DFT results

crystal	case	functional	remark	result
amorphous 4:1:1 indium-gallium-zinc oxide	O vacancy (charge +1; the missing O was bonded to 4 In; nearest metals In at 2.2 Å, In at 2.3 Å, In at 2.5 Å, In at 2.7 Å and Ga at 3.3 Å)	HSE06 on r²SCAN geometries	not checked against measurements; a learned potential made the glass; it may ionize in a larger cell; this form is never the stable one in HSE06	standard deviation of the whole ESR pattern from In, Ga and H hyperfine splittings 210.7 mT; standard deviation of the whole ESR pattern from In, Ga and H hyperfine splittings (without the nucleus that adds most) 150.1 mT; participation ratio of the spin (as a share of a cell of about 170 atoms) 0.078
amorphous 1:1:2 indium-gallium-zinc oxide	interstitial H (charge 0; as H on metal; nearest metals Zn at 1.8 Å, Ga at 2.7 Å, Zn at 2.9 Å, In at 2.9 Å and In at 3.2 Å)	HSE06 on r²SCAN geometries	not checked against measurements; a learned potential made the glass; the structure isn't a minimum in HSE06; this form is never the stable one in HSE06	standard deviation of the whole ESR pattern from In, Ga and H hyperfine splittings 20.7 mT; standard deviation of the whole ESR pattern from In, Ga and H hyperfine splittings (without the nucleus that adds most) 4.9 mT; participation ratio of the spin (as a share of a cell of about 160 atoms) 0.027
glassy Ga2O3	O vacancy (charge +1; the missing O was bonded to 3 Ga; nearest metals Ga at 1.9 Å, Ga at 2.4 Å, Ga at 3.0 Å, Ga at 3.2 Å and Ga at 3.7 Å)	LAK on r²SCAN geometries	not checked against measurements; a learned potential made the glass; this form is never the stable one in HSE06	standard deviation of the whole ESR pattern from In, Ga and H hyperfine splittings 162.0 mT; standard deviation of the whole ESR pattern from In, Ga and H hyperfine splittings (without the nucleus that adds most) 3.9 mT; participation ratio of the spin (as a share of a cell of about 180 atoms) 0.019
amorphous 1:3:2 indium-gallium-zinc oxide	O vacancy holding one H (charge 0; as H on metal; the missing O was bonded to 2 Ga and 1 Zn; nearest metals Zn at 1.4 Å, Ga at 1.9 Å, Ga at 2.3 Å, Zn at 3.1 Å and Zn at 3.7 Å)	HSE06 on r²SCAN geometries	not checked against measurements; a learned potential made the glass; this form is never the stable one in HSE06	standard deviation of the whole ESR pattern from In, Ga and H hyperfine splittings 58.1 mT; standard deviation of the whole ESR pattern from In, Ga and H hyperfine splittings (without the nucleus that adds most) 3.9 mT; participation ratio of the spin (as a share of a cell of about 170 atoms) 0.037
low-density a-InGaZnO4 (ρ = 5.53 g/cm³)	O vacancy (charge +1; the missing O was bonded to 2 In and 1 Zn; nearest metals In at 2.1 Å, In at 2.1 Å, Zn at 2.7 Å, Zn at 3.6 Å and Zn at 3.7 Å)	HSE06 on r²SCAN geometries	not checked against measurements; a learned potential made the glass; it may ionize in a larger cell; this form is never the stable one in HSE06	standard deviation of the whole ESR pattern from In, Ga and H hyperfine splittings 320.5 mT; standard deviation of the whole ESR pattern from In, Ga and H hyperfine splittings (without the nucleus that adds most) 166.8 mT; participation ratio of the spin (as a share of a cell of about 170 atoms) 0.052
amorphous 1:3:6 indium-gallium-zinc oxide	O vacancy holding one H (charge 0; as H on metal; the missing O was bonded to 1 Ga and 3 Zn; nearest metals Zn at 1.6 Å, Zn at 1.7 Å, Zn at 1.8 Å, Zn at 3.5 Å and Zn at 3.5 Å)	r2SCAN meta-GGA	not checked against measurements; a learned potential made the glass; this form is never the stable one in HSE06	standard deviation of the whole ESR pattern from In, Ga and H hyperfine splittings 5.8 mT; standard deviation of the whole ESR pattern from In, Ga and H hyperfine splittings (without the nucleus that adds most) 2.6 mT; participation ratio of the spin (as a share of a cell of about 150 atoms) 0.047
amorphous InZnO_x (In/Zn = 1/3)	O vacancy (charge +1; the missing O was bonded to 1 In and 3 Zn; nearest metals Zn at 1.6 Å, In at 2.1 Å, Zn at 2.1 Å, Zn at 2.5 Å and Zn at 3.1 Å)	LAK on r²SCAN geometries	not checked against measurements; a learned potential made the glass; it may ionize in a larger cell; this form is never the stable one in HSE06	standard deviation of the whole ESR pattern from In, Ga and H hyperfine splittings 24.6 mT; standard deviation of the whole ESR pattern from In, Ga and H hyperfine splittings (without the nucleus that adds most) 14.4 mT; participation ratio of the spin (as a share of a cell of about 150 atoms) 0.089
amorphous Ga-Zn oxide (Ga:Zn = 1:1)	O vacancy (charge +1; the missing O was bonded to 1 Ga and 3 Zn; nearest metals Zn at 1.9 Å, Zn at 2.0 Å, Zn at 2.1 Å, Ga at 2.1 Å and Ga at 3.2 Å)	r2SCAN meta-GGA	not checked against measurements; a learned potential made the glass; this form is never the stable one in HSE06	standard deviation of the whole ESR pattern from In, Ga and H hyperfine splittings 3.9 mT; standard deviation of the whole ESR pattern from In, Ga and H hyperfine splittings (without the nucleus that adds most) 3.3 mT; participation ratio of the spin (as a share of a cell of about 160 atoms) 0.069
amorphous 1:2:1 indium-gallium-zinc oxide	interstitial H (charge 0; as H on metal; nearest metals Ga at 1.7 Å, Ga at 2.7 Å, In at 2.9 Å, Ga at 3.0 Å and Ga at 3.1 Å)	LAK on r²SCAN geometries	not checked against measurements; a learned potential made the glass; this form is never the stable one in HSE06	standard deviation of the whole ESR pattern from In, Ga and H hyperfine splittings 21.1 mT; standard deviation of the whole ESR pattern from In, Ga and H hyperfine splittings (without the nucleus that adds most) 12.8 mT; participation ratio of the spin (as a share of a cell of about 170 atoms) 0.030
amorphous In-Ga oxide (In:Ga = 3:1)	O vacancy holding one H (charge 0; as H on metal; the missing O was bonded to 4 In; nearest metals In at 1.9 Å, In at 2.0 Å, In at 2.4 Å, In at 3.8 Å and In at 3.8 Å)	LAK on r²SCAN geometries	not checked against measurements; a learned potential made the glass; it may ionize in a larger cell; this form is never the stable one in HSE06	standard deviation of the whole ESR pattern from In, Ga and H hyperfine splittings 429.9 mT; standard deviation of the whole ESR pattern from In, Ga and H hyperfine splittings (without the nucleus that adds most) 54.4 mT; participation ratio of the spin (as a share of a cell of about 180 atoms) 0.049
amorphous 1:4:1 indium-gallium-zinc oxide	O vacancy holding one H (charge 0; as H on metal; the missing O was bonded to 1 In and 3 Ga; nearest metals Ga at 1.8 Å, Ga at 2.0 Å, Ga at 2.4 Å, In at 2.5 Å and Ga at 3.3 Å)	LAK on r²SCAN geometries	not checked against measurements; a learned potential made the glass; this form is never the stable one in HSE06	standard deviation of the whole ESR pattern from In, Ga and H hyperfine splittings 99.7 mT; standard deviation of the whole ESR pattern from In, Ga and H hyperfine splittings (without the nucleus that adds most) 18.0 mT; participation ratio of the spin (as a share of a cell of about 170 atoms) 0.034
amorphous InGaO_x (In/Ga = 1/5)	O vacancy (charge +1; the missing O was bonded to 3 Ga; nearest metals Ga at 1.2 Å, Ga at 1.8 Å, Ga at 3.3 Å, Ga at 3.6 Å and Ga at 3.6 Å)	LAK on r²SCAN geometries	not checked against measurements; a learned potential made the glass; this form is never the stable one in HSE06	standard deviation of the whole ESR pattern from In, Ga and H hyperfine splittings 82.5 mT; standard deviation of the whole ESR pattern from In, Ga and H hyperfine splittings (without the nucleus that adds most) 49.3 mT; participation ratio of the spin (as a share of a cell of about 180 atoms) 0.043